compound	symmetry	case	functional	remark	result	experiment
TiCo4Ge3	I4/mmm, No. 139	-	DFT (PBEsol)	-	lattice constant a 4.079 Å; lattice constant c 11.45 Å; density 8.742 g/cm³; mean distance to the nearest neighbour 2.461 Å; shortest distance from Ti to its first shell of neighbours 2.502 Å; longest distance from Ti to its first shell of neighbours 2.884 Å	-
Cu2CoAl3	P4/mmm	-	DFT-LDA	-	density of states within about 0.2 eV of the Fermi level 0.408 states/eV per atom; spin polarisation near the Fermi level -11.24 %; largest spin moment on one atom 0.219 μB	-
AgCu2I4	P-42m, No. 111	at 1 gigapascals	r²SCAN+rVV10	-	density of states within about 0.2 eV of the Fermi level 0.729 states/eV per atom	-
Tb2O3	P-3m1, No. 164	+2% equibiaxial strain in (0001), other strain components zero	SevenNet-0 (machine-learned potential)	-	energy relative to the unstrained cell 12.55 meV/atom; mean in-plane stress, positive in tension 6.861 GPa	-
SiSe2	Ibam, No. 72	at 4 gigapascals	r²SCAN+D3(BJ)	-	calculated band gap 1.6 eV	SiSe2 (phase not stated) at ambient pressure: band gap = 2.4 eV
Nb2TiMo	P4/mmm, No. 123	uniaxial strain ε = -0.5% along [001]	v2-sregTM	-	density of states within about 0.2 eV of the Fermi level 1.346 states/eV per atom; mean Fermi velocity 3.830 10⁵ m/s	-
MgAgZn2Se4	P1, No. 1	-	DFT (PBEsol)	-	formation energy -0.6 eV per atom	-
ScAgSnS4	Imma, No. 74	-	DFT (PBEsol)	doubtful: the gap is so narrow that the bands may be crossed or inverted	calculated smallest direct gap 0.026 eV	-